crystal  symmetry  system  method  remark  result  experimental value
AgInSeTe  I212121  -  DFT (PBE)  -  lattice parameter a 6.350 Å; lattice parameter b 6.429 Å; c lattice constant 12.51 Å; density 5.581 g cm⁻³; mean distance to the closest neighbouring atom 2.711 Å; shortest bond length from Te to its first coordination sphere 2.795 Å  -
Mo4S6SeTe  P3m1  -  PBE+D3(BJ)  -  lattice parameter a 3.205 Å; c lattice constant 24.69 Å; density 5.919 g cm⁻³; mean distance to the closest neighbouring atom 2.440 Å  -
perovskite FeO3Ti  -  -1% biaxial strain in the (100) plane  DFT (PBEsol)  not the ground state  lattice parameter a 5.249 Å; lattice parameter b 7.329 Å; c lattice constant 5.047 Å; density 5.190 g cm⁻³; mean distance to the closest neighbouring atom 1.966 Å; shortest bond length from O to its first coordination sphere 1.954 Å  unstrained FeO3Ti (R-3): density 4.72 g/cm³
1T-NbSe2  -  -0.5% biaxial strain in the (0001) plane  PBE+D3(BJ)  -  lattice parameter a 3.407 Å; c lattice constant 6.121 Å; density 6.770 g cm⁻³; mean distance to the closest neighbouring atom 2.594 Å; shortest bond length from Se to its first coordination sphere 2.594 Å; maximum distance from Se to its first-shell neighbors 2.594 Å  unstrained NbSe2 (2H, P63/mmc): density 6.3 g/cm³; unstrained NbSe2 (CdI2 type, P-3m1): a = 3.53, c = 6.29 Å (listed with 1050 C)